PBEsol predicts that Pt$_{2}$NiPdSi$_{2}$ (P$\bar{4}$m2) (1:1 superlattice) has a mass density of 11.62 g/cc, a mean NN distance of 2.410 angstrom, an a-axis lattice constant of 3.921 angstrom, a length of lattice vector c of 5.681 angstrom, an average distance from Pd to its 4 nearest neighbors of 2.456 angstrom and an average distance from Ni to its 4 nearest neighbors of 2.387 angstrom.
r2SCAN gives Nb$_{2}$W$_{4}$IrPt (Pm) a mass density of 16.87 g/cc, a mean NN distance of 2.578 angstrom, an a-axis lattice constant of 5.047 angstrom, a lattice constant b of 5.053 angstrom, a length of lattice vector c of 5.051 angstrom and a lattice parameter β (conventional cell) of 90.36 degrees.
PBEsol predicts that Y3SiGeF (Pmm2) (1 + 1 superlattice) has a mass density of 4.680 g/cc, a mean NN distance of 2.581 angstrom, an a-axis lattice constant of 3.731 angstrom, a lattice constant b of 3.986 angstrom, a length of lattice vector c of 9.221 angstrom and an average distance from Si to its 8 nearest neighbors of 2.968 angstrom.
PBEsol predicts that ordered Ga$_{0.5}$Al$_{0.5}$As$_{0.5}$P$_{0.5}$ (Pm) (3:3 superlattice) has a mass density of 3.916 g/cc, a mean NN distance of 2.390 angstrom, an a-axis lattice constant of 6.454 angstrom, a lattice constant b of 11.78 angstrom, a length of lattice vector c of 6.780 angstrom and a lattice parameter β (conventional cell) of 90.01 degrees.